DFT results

crystal	space group	case	theory	result
LaOBr2	C2/m	-	r2SCAN+rVV10 with independent particles and HSE06's gap, at 589 nm	birefringence Δn at 589 nm for a photon energy below the direct gap 0.704; index of refraction at λ = 589 nm (if hν is below the direct bandgap) 2.22
orthorhombic Cu-Au-Ga compound CuAuGa8	Cmmm	-	r2SCAN, from the optical spectrum	plasma frequency ωp of the free electrons 7.06 eV
monoclinic SrGaH5 (strontium gallium hydride)	P2_1	-	DFT-r2SCAN	net magnetization 0.00 Bohr magnetons per atom
triclinic Cs9Mo6Re5O40 (cesium molybdenum rhenium oxide)	P1	-	DFT-r2SCAN	formation energy per atom -2.12 eV/atom
Ni2Zn3	P4/m	-	DFT-r2SCAN	electrical resistivity due to phonon scattering at room temperature along the least resistive direction 4.61 μΩ·cm; maximum-to-minimum directional resistivity ratio 2.41; ρph(77 K) from Ziman's formula with r2SCAN 1.19 μΩ·cm; r2SCAN phonon-limited TCR at room temperature 0.36 % per K; Drude mean free time of electrons at room temperature from the r2SCAN functional 18.4 fs; r2SCAN plasma frequency 5.94 eV
LiPdF2	R-3m	compare: mixture	LDA against the same mixture	LDA energy relative to the mixture of competing phases -29 meV per atom
rhombohedral HgU2O7 (mercury uranium oxide)	R3m	-	r2SCAN+D4	ρ 10.26 g/cm^3; decomposition energy ΔEd (compound minus competing phases) 35 meV per atom
GdMgFeH6	F-43m	-	DFT-r2SCAN	average volume per atom 8.4 Å³/atom